S at the Σ7 (111) twist grain boundary in fcc Cu, one solute atom per 1.16 nm²
functional: RPBE
remark: only its sign in r2SCAN was checked against measurements
Rice-Wang change in the work of separation per solute atom (negative if embrittling) (solute left where the cleavage finds it): -0.84 eV

P segregated at the Σ5 (310)[001] symmetric tilt grain boundary in bcc Mo, one impurity atom per 0.78 nm²
functional: r²SCAN
remark: only its sign was checked against measurements
Rice-Wang change in the work of separation per solute atom (negative if embrittling) (solute at its most stable site on either fracture surface): -1.69 eV
change in the work of separation per area (solute at its most stable site on either fracture surface): -0.35 J/m²

aluminum at the Σ7 (21-30)[0001] symmetric tilt grain boundary in hcp ruthenium, one impurity atom per 0.61 nm²
functional: GGA-PBEsol
remark: only its sign in r2SCAN was checked against measurements; the host has moments that may be an artifact
Rice-Wang change in the work of separation per solute atom (negative if embrittling) (solute at its most stable site on either fracture surface): -0.85 eV

H at the coincidence interface of Ir(111) with bcc Ta(110), areal solute density 1/0.77 nm⁻², commensurate 6:5 surface cells, θ = 19.5°, ε(Ta) = 0.8%, -1.3%
functional: RPBE
remark: the same calculation in r2SCAN missed its lab check; an idealized interface, with no sites tried inside the Ta; the conductor would break within itself first
Rice-Wang change in the work of separation per solute atom (negative if embrittling) (solute on the Ta fracture surface): -0.78 eV

O at the coincidence interface of Rh(111) with N-terminated WC-type TaN(0001), one solute atom per 1.00 nm², matched at 16:13 surface cells, rotated by 13.9°, TaN strained by 1.5% and 1.5%
functional: RPBE
remark: the same calculation in r2SCAN missed its lab check; an idealized interface, with no sites tried inside the TaN; the fracture surfaces are metastable
Rice-Wang change in the work of separation per solute atom (negative if embrittling) (solute on the Rh fracture surface): -1.85 eV

interstitial N at the Si-terminated NiSi2(111)–Ta-terminated WC-type TaN(0001) coincidence boundary, one solute per 0.88 nm² of interface, lattice-matched at 7:12 surface cells with a 10.9° twist, mismatch strain of -1% and -1% taken up by TaN
functional: RPBE
remark: the same calculation in r2SCAN missed its lab check; an idealized interface, with no sites tried inside the TaN; the conductor would break within itself first
Rice-Wang change in the work of separation per solute atom (negative if embrittling) (solute on the NiSi2 fracture surface): 1.38 eV

W at the coincidence interface of Ir(111) with Ti-terminated TiN(111), one solute atom per 1.02 nm², matched at 16:13 surface cells, rotated by 13.9°, TiN strained by 0.8% and 0.8%
functional: r²SCAN
remark: this method missed its lab check; an idealized interface, with no sites tried inside the TiN; the conductor would break within itself first
Rice-Wang change in the work of separation per solute atom (negative if embrittling) (solute on the Ir fracture surface): -0.51 eV
change in the work of separation per area (solute on the Ir fracture surface): -0.08 J/m²

S substituting for Si at the metastable form of the coincidence interface of C54 TiSi2(001) with N-terminated wurtzite AlN(000-1), a single solute atom per 0.79 nm², 4:9 in-plane cell ratio, misoriented by 0.1°, AlN strained 2.5%/1.9%, shortest axis taken as a and longest as c
functional: GGA-PBEsol
remark: the same calculation in r2SCAN missed its lab check; an idealized interface, with no sites tried inside the AlN; the clean interface may be only metastable; the conductor would break within itself first; includes a transfer of charge that parted faces wouldn't have
Rice-Wang change in the work of separation per solute atom (negative if embrittling) (solute on the AlN fracture surface): -0.51 eV

interstitial F at the Σ5 (310)[001] symmetric tilt grain boundary in θ-CuAl2, one solute atom per 0.91 nm²
functional: RPBE
remark: not checked against measurements
Rice-Wang change in the work of separation per solute atom (negative if embrittling) (solute left where the cleavage finds it): -1.58 eV

interstitial C at the coincidence interface of B20 CoSi(001) with O-terminated α-quartz SiO2(0001), one solute per 1.54 nm² of interface, lattice-matched at 8:7 surface cells with a 0° twist, mismatch strain of 2.9% and 1.8% taken up by SiO2
functional: RPBE
remark: the same calculation in r2SCAN missed its lab check; an idealized interface, with no sites tried inside the SiO2; the partner has distorted; the host has moments that may be an artifact; the interface was relaxed in a higher electronic state; the fracture surfaces are metastable; the conductor would break within itself first; the bare oxygen-rich face may have a lower form
Rice-Wang change in the work of separation per solute atom (negative if embrittling) (solute on the CoSi fracture surface): 0.23 eV

C on an interfacial Si site (coincidence interface, Si-terminated CoSi2(111) / Ta-terminated WC-type TaN(0001)), one solute per 0.86 nm² of interface, lattice-matched at 7:12 surface cells with a 10.9° twist, mismatch strain of -2.2% and -2.2% taken up by TaN
functional: RPBE
remark: the same calculation in r2SCAN missed its lab check; an idealized interface, with no sites tried inside the TaN; the conductor would break within itself first
Rice-Wang change in the work of separation per solute atom (negative if embrittling) (solute on the TaN fracture surface): 0.25 eV

N impurity at a coherent Rh(111)–Ru(0001) interface, areal solute density 1/0.75 nm⁻², commensurate 1:1 surface cells, θ = 0°, ε(Ru) = -0.6%, -0.6%
functional: RPBE
remark: the same calculation in r2SCAN missed its lab check; an idealized interface, with no sites tried inside the Ru; the conductor would break within itself first
Rice-Wang change in the work of separation per solute atom (negative if embrittling) (solute on the Ru fracture surface): -2.70 eV

interstitial H at the (114)[1-10] symmetric tilt grain boundary in C11b WSi2, one impurity atom per 0.82 nm²
functional: r²SCAN
remark: not checked against measurements
Rice-Wang change in the work of separation per solute atom (negative if embrittling) (solute at its most stable site on either fracture surface): -0.97 eV
change in the work of separation per area (solute at its most stable site on either fracture surface): -0.19 J/m²
free-surface segregation energy from an interstitial site in bulk WSi2 (negative if bound) (solute at its most stable site on either fracture surface): -2.01 eV

Th at the Ir(111)/TaN(0001) coincidence interface with Ta-terminated WC-type TaN, one solute per 1.02 nm² of interface, lattice-matched at 16:13 surface cells with a 13.9° twist, mismatch strain of 2.7% and 2.7% taken up by TaN
functional: GGA-PBEsol
remark: the same calculation in r2SCAN missed its lab check; an idealized interface, with no sites tried inside the TaN; the conductor would break within itself first
Rice-Wang change in the work of separation per solute atom (negative if embrittling) (solute on the Ir fracture surface): -3.58 eV

zinc at the coincidence-lattice interface of molybdenum (110) with the aluminum-terminated (0001) face of α-phase Al2O3, one solute per 0.77 nm² of interface, lattice-matched at 11:4 surface cells with a 7.1° twist, mismatch strain of 2.4% and -3.9% taken up by Al2O3
functional: GGA-PBEsol
remark: the same calculation in r2SCAN missed its lab check; an idealized interface, with no sites tried inside the Al2O3; the cell's two interfaces act on each other across the thin layer
Rice-Wang change in the work of separation per solute atom (negative if embrittling) (solute on the Mo fracture surface): -0.51 eV

C substituting for Si at the Σ3 (112)[1-10] symmetric tilt boundary in fluorite CoSi2, one impurity atom per 1.04 nm²
functional: RPBE
remark: not checked against measurements; the fracture surfaces are metastable
Rice-Wang change in the work of separation per solute atom (negative if embrittling) (solute at its most stable site on either fracture surface): -1.40 eV

Mn segregant at the Ti-terminated Rh(111)/TiN(111) coincidence interface, one solute per 1.00 nm² of interface, lattice-matched at 16:13 surface cells with a 13.9° twist, mismatch strain of -0.4% and -0.4% taken up by TiN
functional: GGA-PBEsol
remark: the same calculation in r2SCAN missed its lab check; an idealized interface, with no sites tried inside the TiN; the conductor would break within itself first
Rice-Wang change in the work of separation per solute atom (negative if embrittling) (solute on the TiN fracture surface): 1.49 eV

interstitial N at the coincidence interface of tetragonal MoSi2(110) with N-terminated WC-type TaN(0001), one solute per 0.71 nm² of interface, lattice-matched at 4:9 surface cells with a 0.1° twist, mismatch strain of 2.8% and 2.5% taken up by TaN
functional: RPBE
remark: the same calculation in r2SCAN missed its lab check; an idealized interface, with no sites tried inside the TaN; the fracture surfaces are metastable
Rice-Wang change in the work of separation per solute atom (negative if embrittling) (solute on the TaN fracture surface): 1.31 eV

Cu at the coincidence interface of Ru(0001) with two sheets of graphene, one solute atom per 0.82 nm², matched at 13:16 surface cells, rotated by 13.9°, graphene strained by -1% and -1%
functional: RPBE+D4
remark: the same calculation in r2SCAN missed its lab check; an idealized interface, with no sites tried inside the graphene
Rice-Wang change in the work of separation per solute atom (negative if embrittling) (solute on the graphene fracture surface): 3.56 eV

P incorporated on an interfacial Al lattice site in a commensurate Al3Sc(111)/Ru(0001) heterostructure, areal solute density 1/0.87 nm⁻², commensurate 3:13 surface cells, θ = 16.1°, ε(Ru) = 2.7%, 2.7%
functional: GGA-PBEsol
remark: the same calculation in r2SCAN missed its lab check; an idealized interface, with no sites tried inside the Ru; the conductor would break within itself first
Rice-Wang change in the work of separation per solute atom (negative if embrittling) (solute on the Ru fracture surface): -0.53 eV

B at the Σ7 (321)[-111] symmetric tilt grain boundary in bcc W, one impurity atom per 0.94 nm²
functional: r²SCAN
remark: only its sign was checked against measurements
Rice-Wang change in the work of separation per solute atom (negative if embrittling) (solute at its most stable site on either fracture surface): 0.77 eV
change in the work of separation per area (solute at its most stable site on either fracture surface): 0.13 J/m²

Sc solute atom at the [1-10]-axis Σ11 symmetric tilt CSL boundary on the (113) plane of fcc Rh, one impurity atom per 0.84 nm²
functional: RPBE
remark: only its sign in r2SCAN was checked against measurements
Rice-Wang change in the work of separation per solute atom (negative if embrittling) (solute at its most stable site on either fracture surface): -0.20 eV

Ru substituting for Ir at the Σ3 (112)[1-10] symmetric tilt grain boundary in IrAl with the CsCl structure, one impurity atom per 0.88 nm²
functional: GGA-PBEsol
remark: not checked against measurements
Rice-Wang change in the work of separation per solute atom (negative if embrittling) (solute at its most stable site on either fracture surface): 0.37 eV

C occupying an interstitial site at the coincidence-site-lattice (CSL) interface of tetragonal WSi2(110) and WC-structured TaN(0001) with Ta termination, one solute per 0.71 nm² of interface, lattice-matched at 4:9 surface cells with a 0.2° twist, mismatch strain of 3.1% and 2.3% taken up by TaN
functional: r²SCAN
remark: this method missed its lab check; an idealized interface, with no sites tried inside the TaN; the host has moments that may be an artifact; the conductor would break within itself first
Rice-Wang change in the work of separation per solute atom (negative if embrittling) (solute on the TaN fracture surface): -1.18 eV
change in the work of separation per area (solute on the TaN fracture surface): -0.27 J/m²